According to PBEsol+SOC, a (110) slab of Fe₂PtAu in P4/mmm (3.8 Å film) has a surface energy of 2.0 J/m2.
At the PBEsol level, a (100) slab of TiW₂Mn in P4/nmm (8.6 Å film) shows a surface energy of 3.1 J/m2.
At the r2SCAN+rVV10 level, a (001) slab of PbVO₃Cl in Pnma (7.1 Å film) shows a surface energy of 0.4 J/m2.
At the r2SCAN level, a (100) slab of NaSr₃Sb₂H in Immm (11.8 Å film) shows a surface energy of 0.9 J/m2.
According to PET-OMat-S (machine-learned potential), a (10-10) slab of Sc₂Se in P6₃/mmc (9.2 Å film) has a surface energy of 1.0 J/m2.
According to HISS, a (010) slab of ZrSb in Cmcm (5.2 Å film) (remark: doubtful: it includes the strain energy of another functional's geometry) has a surface energy of 1.0 J/m2.
According to vdW-DF-cx, a (11-20) slab of lutetium scandium oxide in P6₃/mmc (7.0 Å film) (remark: doubtful: it includes the strain energy of another functional's geometry) has a surface energy of 1.5 J/m2.
At the r2SCAN level, a (100) slab of BaCuAs in I4₁md (11.0 Å film) shows a surface energy of 0.9 J/m2.
At the PET-OMat-S (machine-learned potential) level, the (10-10) surface of Y2Rh3Si in P63/mmc (14.2 Å film) shows a surface energy of 1.4 J/m2.
According to PET-OMat-S (machine-learned potential), a (10-10) slab of Sc₃Rh₄Zn in R-3m (3.8 Å film) has a surface energy of 1.7 J/m2.
At the PBEsol level, a (100) slab of ZrCoSi in Pnma (12.8 Å film) shows a surface energy of 2.6 J/m2.
At the r2SCAN+rVV10 level, a (110) slab of YZr₄Ru₅ in P4/mmm (9.2 Å film) shows a surface energy of 2.5 J/m2.